Calculated properties

[r²SCAN+rVV10] amorphous silver-selenium (24 at.% Ag and 76 at.% Se) (remark: a learned potential made the glass): ρ = 5.66 g/cm³
[r²SCAN+rVV10] amorphous In₃₁.₆Zn₁₀.₅O₅₇.₉ (remark: a learned potential made the glass): ρ = 6.61 g/cm³
[r²SCAN+rVV10] amorphous Ca₁₄.₅Al₁₃.₃Si₁₂.₅O₅₉.₆ (remark: a learned potential made the glass): ρ = 2.823 g/cm³, E-modulus = 79.833 GPa, avg. CN of cations = 4.828, mean bond length = 2.028 Å, formation energy = -3.223 eV per atom
[r²SCAN+rVV10] amorphous germanium-antimony-tellurium-selenium (6 at.% Ge, 6 at.% Sb, 71 at.% Te and 17 at.% Se) (remark: a learned potential made the glass): ρ = 5.456 g/cm³, E-modulus = 17.457 GPa, average number of nearest neighbors per atom = 2.370, mean bond length = 2.732 Å, formation energy = 0.050 eV per atom
[a learned potential] amorphous As20Ge12Si9Se39.5Te19.5: ρ = 4.257 g/cm³, number density (ρN) = 31.149 atoms/nm³, average number of nearest neighbors per atom = 2.645
[r²SCAN+rVV10] amorphous Si₁₆Ge₁₀.₁Al₄.₅B₄.₂O₆₅.₂ (remark: a learned potential made the glass): ρ = 2.76 g/cm³
[r²SCAN+rVV10] amorphous Si₂₄.₇Al₇.₂Zn₃.₉O₆₄.₂ (remark: a learned potential made the glass): ρ = 2.666 g/cm³, E-modulus = 77.312 GPa, avg. CN of cations = 4.078, mean bond length = 1.701 Å, formation energy = -2.877 eV per atom
[r²SCAN+rVV10] amorphous tin-germanium-sulfur (14 at.% Sn, 32 at.% Ge and 54 at.% S) (remark: a learned potential made the glass): ρ = 3.85 g/cm³
[r²SCAN+rVV10] amorphous germanium-tellurium-sulfur (32 at.% Ge, 50 at.% Te and 18 at.% S) (remark: a learned potential made the glass): ρ = 4.850 g/cm³, E-modulus = 22.382 GPa, average number of nearest neighbors per atom = 2.657, mean bond length = 2.554 Å, formation energy = -0.023 eV per atom
[r²SCAN+rVV10] amorphous Sn52Zn35W13 oxide (remark: a learned potential made the glass): ρ = 6.563 g/cm³, E-modulus = 105.374 GPa, avg. CN of cations = 5.323, mean bond length = 2.020 Å, formation energy = -1.803 eV per atom
[r²SCAN+rVV10] amorphous Si73B27 oxide (remark: a learned potential made the glass): ρ = 2.086 g/cm³, E-modulus = 47.369 GPa, avg. CN of cations = 3.718, mean bond length = 1.565 Å, formation energy = -2.851 eV per atom
[a learned potential] amorphous Si₂₀.₃Al₁₂.₃Sc₅.₈O₄₉.₃N₁₂.₃: ρ = 2.802 g/cm³, number density (ρN) = 79.478 atoms/nm³, cation coordination number (average) = 4.358
[r²SCAN+rVV10] amorphous Al₂₆.₄Hf₆Si₅.₃O₆₂.₃ (remark: a learned potential made the glass): ρ = 4.351 g/cm³, E-modulus = 151.541 GPa, avg. CN of cations = 4.852, mean bond length = 1.853 Å, formation energy = -3.261 eV per atom
[a learned potential] amorphous Si₂₇.₃Sc₇.₃O₆₅.₅: ρ = 2.425 g/cm³, number density (ρN) = 68.252 atoms/nm³, cation coordination number (average) = 4.247
[r²SCAN+rVV10] amorphous Ta₁₈.₆Bi₁₀.₉Ti₂.₆O₆₇.₉ (remark: a learned potential made the glass): ρ = 7.71 g/cm³
[r²SCAN+rVV10] amorphous tin-germanium-selenium (5 at.% Sn, 19 at.% Ge and 76 at.% Se) (remark: a learned potential made the glass): ρ = 4.27 g/cm³